{"formula": "wurtzite GaN co-doped with Mg (8.33% of cation sites) and Ti (8.33% of cation sites)", "case": "(0001)-oriented film at +2% biaxial strain, single Ga40Mg4Ti4N48 special quasirandom structure, lowest unconstrained polarization-switching path found for 48 formula units", "xc": "r2SCAN+rVV10", "transition-state cell volume normalized per cation site [Å^3]": 23.91, "c/a ratio in the transition-state geometry": 1.582, "calculated E_g (at the transition state) [eV]": 2.0}
{"formula": "MgZn3Se4", "sg": "P-43m", "case": "Ge on Zn's site, an ordered alloy", "xc": "HSE06", "nearest-neighbour Ge–Se distance, charge state +2 [Å]": 2.40, "off-center displacement of Ge (charge state +2) [Å]": 0.02, "nearest-neighbour Ge–Se distance, charge state +1 [Å]": 2.53, "off-center displacement of Ge (charge state +1) [Å]": 0.00, "nearest-neighbour Ge–Se distance, charge state 0 [Å]": 2.67, "off-center displacement of Ge (charge state 0) [Å]": 0.02}
{"formula": "non-crystalline In–Ga–Zn oxide with [In]:[Ga]:[Zn] = 3:2:1", "case": "In atom (with a share of the trapped electrons; neighbours O at 2.16, 2.18, 2.22, 2.33 and 2.50 Å; nearest metal In at 2.90 Å; 1.94 Å from the defect) at an O vacancy (charge 0; the missing O was bonded to 3 In; nearest metals In at 1.9 Å, In at 1.9 Å, In at 2.5 Å, In at 3.0 Å and Ga at 3.4 Å)", "xc": "LAK on r2SCAN geometries", "remark": "such values missed their lab check, which had only other elements; a learned potential made the glass", "QCC C_Q for In-115 [MHz]": -223, "asymmetry η_Q of the quadrupole coupling tensor": 0.58}
{"formula": "OH⁻ attack on an Al(OH)2(H2O)-PH2 cluster representing AlP with Al–P bond rupture in aqueous medium", "case": "explicit solvation by 3 extra waters, 1 molar etchant, hydrolytic mechanism", "xc": "ωB97M-V/SMD//B3LYP-D4", "remark": "this method missed its lab check; includes the metal's uptake of water; the metal may hold too few waters", "free energy of the pre-reaction complex with respect to the isolated reactants at 25 °C [kJ mol⁻¹]": -66.1, "Gibbs energy of the first transition state relative to the separated reactants, Al-P breaks, 25 °C [kJ mol⁻¹]": -35.4, "Gibbs energy of the intermediate relative to the separated reactants, with the bond broken and no new group other than water on the metal, 25 °C [kJ mol⁻¹]": -57.1, "relative Gibbs energy of the post-reaction complex (25 °C, separated reactants as zero) [kJ mol⁻¹]": -141.6}
{"formula": "α-quartz SiO2(0001) slab with geminal silanols at 9.7 per nm²", "case": "band of the symmetric C-H stretch of CH3 bonded to Si (3 modes per cell) at the reacting site after the step O-H* + SiMe3(NMe2) → O-SiMe3* + HNMe2, 1.4 nm² surface cell", "xc": "rev-vdW-DF2", "remark": "such values missed their lab check in r2SCAN+rVV10; the product may have lower forms", "intensity-weighted average harmonic wavenumber [cm^-1]": 2938}
{"formula": "Ir", "sg": "Fm-3m", "case": "(111) cleavage through a layer of interstitial H, 31.27 H atoms/nm² (2 per primitive in-plane cell), charge-neutral supercell, cleaved between atomic layers 2.22 Å apart", "xc": "r2SCAN", "remark": "not checked against measurements; the guests by themselves already part the crystal", "W_sep(with H) − W_sep(pure) per H atom for rigid cleavage [eV]": -0.99, "critical cleavage stress σ_c for rigid separation [GPa]": 1.13, "peak traction change Δσ_max/σ_max,0 relative to the pure crystal [%]": -97.3}
{"formula": "ZrSiO4", "sg": "I41/amd", "case": "vacancy–P defect pair (VSi–PSi), ground-state configuration in each charge state", "xc": "r2SCAN", "remark": "not checked against measurements", "minimum principal component of the elastic dipole tensor, charge state -3, Fermi level at the valence band maximum (positive for expansion) [eV]": 13.6, "second-largest principal value of the elastic dipole tensor P_ij at q = -3 with the Fermi level at the valence band edge (positive sign for expansion) [eV]": 13.9, "P_max(q = -3, E_F = E_VBM), largest eigenvalue of the elastic dipole tensor (positive = expansion) [eV]": 19.4}
{"formula": "the reaction Rh(C2H4)* → Rh* + C2H4* on Rh(100)", "xc": "RPBE//rev-vdW-DF2", "remark": "this method puts whole depositions too far uphill", "energy of reaction with all species adsorbed separately [eV]": 0.33}
{"formula": "gas-phase reaction Sb(N(CH3)2)3 + OH → Sb(CH3NCH2)(N(CH3)2)2 + H2O", "xc": "ωB97X-D3(BJ)", "d(C-H) for the reacting bond of reactant 1 [Å]": 1.11, "Mayer bond order of the reacting C-H bond in the first reactant": 0.95, "Hirshfeld charge of Sb in the first reactant [e]": 0.45, "partial charge on the reacting carbon atom of the first reactant (Hirshfeld) [e]": -0.08}
{"formula": "gaseous Ge(CH2tBu)Cl3", "case": "name: trichloro(neopentyl)germane", "xc": "binary-encounter-Bethe (BEB) theory on G0W0 levels//ωB97X-D3(BJ)", "remark": "this method missed its lab check", "maximum total electron-impact ionization cross section [Å²]": 27.3}
{"formula": "(110) CuCl", "case": "reaction Cu* + NMe3(g) → Cu(NMe3)* at a top Cu atom (originally bonded to 3 Cl), 1.60 nm² supercell", "xc": "rev-vdW-DF2//r2SCAN+rVV10", "remark": "not checked against measurements; the whole slab distorted, so it may not be the real surface", "ligand-uptake reaction energy [eV]": -0.90}
{"formula": "wurtzite GaN", "sg": "P63mc", "case": "Fe on Ga's site next to a vacancy of Ga, net spin 5 μB at charge -1 and 6 μB at charge -2", "xc": "HISS + one-dimensional multiphonon theory with HSE06 coupling", "remark": "may be a broken-symmetry spin state; the spin is unsure; the carrier's state changes on the way, so the curve is extrapolated; from an extrapolated curve; such values missed their lab check badly, and real capture can be far faster", "σ_n (direct multiphonon, 300 K, q = -1) [cm²]": 7e-24}
{"formula": "gaseous GeF4(PMe3)", "case": "name: tetrafluoro(trimethylphosphine)germanium", "xc": "G0W0@ωB97X-D3(BJ)//ωB97X-D3(BJ)", "remark": "not checked against measurements", "BE of occupied level 14 (levels counted from the highest, degeneracies grouped) [eV]": 23.8, "BE of occupied level 15 (levels counted from the highest, degeneracies grouped) [eV]": 25.8, "BE of occupied level 16 (levels counted from the highest, degeneracies grouped) [eV]": 35.4, "BE of occupied level 17 (levels counted from the highest, degeneracies grouped) [eV]": 36.2}
{"formula": "aqueous cleavage of the Si-B bond of SiH2(OH)-BH3⁻ (a cluster model of boron-doped silicon) by F⁻ with NH4⁺", "case": "explicit solvation by 3 extra waters, 1 molar etchant in preassociated form, direct channel, not via an adduct", "xc": "DLPNO-CCSD(T)/CBS//B3LYP-D4 plus ωB97M-V/SMD solvation", "remark": "this method missed its lab check", "Gibbs energy of activation at 25 °C taken as the largest increase from the reactants or any preceding minimum [kJ mol⁻¹]": 127.4, "log10 of the Eyring rate constant per bond (s⁻¹) at 25 °C and 1 M preassociated etchant": -9.5}
{"formula": "WOF4 adsorbed on Si-terminated tetragonal WSi2(112) precovered with 3.2 N(CH3)2 per nm²", "case": "1.24 nm² cell", "xc": "optB88-vdW//rev-vdW-DF2", "remark": "the same calculation in rev-vdW-DF2 missed its lab check on clean surfaces", "ΔE_ads (negative for stable adsorption) [eV]": -0.93, "ΔΔE_ads vs. clean surface (positive = weaker binding) [eV]": -0.23}
{"formula": "surface obtained by adding 10.2 Cl atoms per nm² to pristine Si(100) with tilted dimers in p(2×2) order", "case": "one impact of a neutral 25 eV Kr atom, incident along the surface normal, aim point 0.1 Å from the topmost Si, trajectory 1.85 Å from Cl (1.0 Å above the top) and 0.10 Å from a top Si, T = 0 K, at peak force on the projectile", "xc": "PBEsol on r2SCAN geometries", "remark": "not checked against measurements; one trajectory, not a mean", "potential energy U, with U = 0 for the slab at rest and the projectile infinitely far away [eV]": 11.13}
{"formula": "cubic O3Y2", "sg": "Ia-3", "case": "manganese dopant on an yttrium site, at the Y site with 6 O neighbors (average distance 2.28 Å), spin moment 4 μB in the +2 charge state and 3 μB in the +1 charge state", "xc": "HISS", "remark": "the same atoms are lower as another defect; such values missed their lab check", "photoluminescence linewidth at 0 K for recombination of a conduction-band electron with the defect in charge state +2 [eV]": 0.57}
{"formula": "Ge (Fd-3m) with Be on 3.12% of the Ge sites (1.4×10²¹ cm⁻³)", "case": "periodic array of neutral dopants, at the undoped r2SCAN lattice, no spin-orbit coupling, conduction band edge taken at L", "xc": "r2SCAN", "remark": "not checked against measurements", "hole Fermi energy (E_v − E_F) with the acceptors replaced by host atoms and their holes compensated by jellium [eV]": 0.723}
{"formula": "a-InZnO (In:Zn = 5:1)", "case": "O atom (bonded to 3 In and 1 Zn; 3.83 Å from the defect) at interstitial H (charge +1; as a hydroxyl; nearest metals In at 2.5 Å, In at 2.6 Å, In at 2.7 Å, In at 2.8 Å and In at 3.2 Å)", "xc": "LAK on r2SCAN geometries", "remark": "such values missed their lab check; a learned potential made the glass", "oxygen-17 quadrupolar coupling C_Q [MHz]": 2.70}
{"formula": "near-interface interstitial H atom in the Al2O3-on-Al0.25Ga0.75N(0001) stack", "case": "4.8 Å deep in amorphous Al2O3, from the Ga-face Al0.25Ga0.75N(0001) interface (no. 1), bonded to 1 O (charge +1) or 1 Al (charge -1), E_F at the Al0.25Ga0.75N valence-band edge, referred to H2 molecules", "xc": "HSE06", "remark": "one site in one model; the H stays a proton, with its electrons on the stack's own atoms; not checked against measurements", "formation energy for a defect charge of 0 [eV]": 1.95}
{"formula": "GaAs(110) with OH on every surface Ga and H on every surface As, one per atom", "case": "reaction O-H* + ZnEt2 → O-ZnEt* + C2H6 (first ligand exchange), 1.35 nm² supercell", "xc": "HSE06-D3(BJ)//r2SCAN+rVV10", "remark": "not checked against measurements", "reactant adsorption energy (negative if bound) [eV]": -0.89, "reaction energy from separated reactants to separated products [eV]": -1.40, "product-complex energy relative to the separated reactants (products adsorbed, not yet desorbed) [eV]": -1.68, "desorption energy of the volatile product [eV]": 0.28}
{"formula": "non-crystalline In–Ga–Zn oxide with [In]:[Ga]:[Zn] = 1:3:6", "case": "Ga atom (with a share of the trapped electrons; neighbours O at 1.86, 1.87 and 1.87 Å; nearest metal Zn at 2.61 Å; 1.63 Å from the defect) at an O vacancy (charge 0; the missing O was bonded to 1 Ga and 3 Zn; nearest metals Ga at 1.6 Å, Zn at 1.7 Å, Zn at 1.8 Å, Zn at 2.7 Å and Zn at 3.0 Å)", "xc": "LAK on r2SCAN geometries", "remark": "such values missed their lab check; a learned potential made the glass; the sign means little, as η is near 1", "⁷¹Ga quadrupole coupling constant (C_Q) [MHz]": -6.6, "asymmetry η_Q of the quadrupole coupling tensor": 0.87}
{"formula": "alpha-Al2O3", "sg": "R-3c", "case": "Sc replacing Al (ScAl), μ_tot(q = 0) = 0 μB, μ_tot(q = -1) = 1 μB", "xc": "r2SCAN", "remark": "such energies were too low in their lab check", "E_abs for electron photoemission to the conduction band from q = -1 (vertical) [eV]": 1.37, "vertical PL energy, valence band hole captured by the defect at q = -1 [eV]": 5.78}
{"formula": "conversion of CH3C(O)OOH and Si(OH)3(SiH2F) to CH3COOH and Si(OH)3(OSiH2F) in an aqueous medium", "case": "solutes in molecular (undissociated) form, 1 M in pure water, implicit solvation only", "xc": "PBE0-D3(BJ)/SMD//B3LYP-D4", "remark": "checked against only a few measurements", "Gibbs free energy change for the reaction at 25 °C [kJ mol⁻¹]": -557.6}
{"formula": "rutile TiO2 with 1 Pb_Ti and 2 H_i per 16-f.u. cell", "case": "most stable configuration found, fully relaxed cell, P1 symmetry", "xc": "r2SCAN+rVV10", "remark": "not checked against measurements; the rutile cell can't hold a distortion that may lower it", "average length of the bonds to titanium [Å]": 1.948, "shortest Ti–X bond (X = any bonded atom) [Å]": 1.810, "effective coordination number of Ti": 5.6, "maximum deviation of titanium from its ideal crystallographic position [Å]": 0.29, "average length of the bonds to lead [Å]": 2.327, "shortest Pb–X bond (X = any bonded atom) [Å]": 2.280}
{"formula": "non-crystalline In–Ga–Zn oxide with [In]:[Ga]:[Zn] = 1:4:1", "case": "O atom (bonded to 3 Ga; 2.53 Å from the defect) at an O vacancy holding two H (charge +2; as one H on metal and a hydroxyl; the missing O was bonded to 2 Ga and 1 Zn; nearest metals Ga at 1.9 Å, Ga at 2.2 Å, Zn at 2.6 Å, Ga at 3.0 Å and Ga at 3.6 Å)", "xc": "LAK on r2SCAN geometries", "remark": "such values missed their lab check; a learned potential made the glass", "oxygen-17 quadrupolar coupling C_Q [MHz]": 5.59}
{"formula": "beta-Si3N4", "case": "C replacing N (CN), 2c site of nitrogen (threefold axis), +1 charge state, off-site relaxed C, no scattering by free carriers, 1·10²⁰ defects per cm³, direction average", "xc": "HSE06 (partly with r2SCAN force constants) + T-matrix and Boltzmann transport", "remark": "the same calculation in r2SCAN missed its lab check on dopants that give free carriers; the defect's scattering is probably a little low; this method makes the pure crystal's conductivity far too high; a defect's relative effect may be much too large", "phonon thermal conductivity degradation (T = 300 K) [%]": 32}
{"formula": "shorted metal-ferroelectric-metal structure of Pca2_1 HfO2(001) with W(110) as top and bottom electrodes", "case": "8 cation planes thick, bcc W strained to fit the film, abrupt single-domain model, polarization counted from cubic fluorite, with 1/2 O added for each outermost cation at its top interface", "xc": "LDA on r2SCAN+rVV10 geometries", "remark": "not checked against measurements; such voltages were far off in lab checks, mostly with the wrong sign", "built-in bias V_bi (TE minus BE electron barrier, D = 0) [V]": 0.00}
{"formula": "non-crystalline In–Ga–Zn oxide with [In]:[Ga]:[Zn] = 2:1:2", "case": "Zn atom (bonded to 4 O; 2.98 Å from the defect) at interstitial H (charge +1; as a hydroxyl; nearest metals In at 2.5 Å, In at 2.5 Å, In at 2.7 Å, Zn at 3.0 Å and In at 3.3 Å)", "xc": "LAK on r2SCAN geometries", "remark": "such values missed their lab check; a learned potential made the glass", "C_Q (e²qQ/h) of ⁶⁷Zn [MHz]": 24.9}
{"formula": "zinc-blende InSb", "sg": "F-43m", "case": "Er on In's site, in the growth that favours it most, with chemical potentials relative to the elements of -2.24 eV for Er and 0 eV for In", "xc": "r2SCAN+rVV10 with HSE06 band edges", "remark": "an unsure finite-size correction; the guest's 4f shell is frozen; not checked against measurements", "E_f(q = 0, E_F = E_VBM) [eV]": 1.65, "defect formation energy E^f for a mid-gap Fermi level [eV]": 1.65}
{"formula": "MgAl2O4 spinel", "sg": "Fd-3m", "case": "Mn replacing Al (MnAl)", "xc": "r2SCAN with HSE06 band edges", "remark": "such peaks were too low in GaN; this method missed its lab check on levels", "emission peak energy for radiative electron capture in charge state +1 [eV]": 2.35}
{"formula": "a-InZnO (In:Zn = 2:1)", "case": "O atom (bonded to 2 In and 1 Zn; 3.32 Å from the defect) at an O vacancy with one H 2.7 Å away (charge -1; as H on metal; the missing O was bonded to 3 In and 1 Zn; the metals nearest to the vacant site are In at 1.5 Å, In at 2.1 Å, Zn at 2.2 Å, In at 2.4 Å and In at 3.7 Å)", "xc": "r2SCAN", "remark": "such values missed their lab check; a learned potential made the glass; it may ionize in a larger cell; metals trap two of the electrons, and in HSE06 such forms are almost never as stable as charge +1", "oxygen-17 quadrupolar coupling C_Q [MHz]": 5.15, "asymmetry η_Q of the quadrupole coupling tensor": 0.46}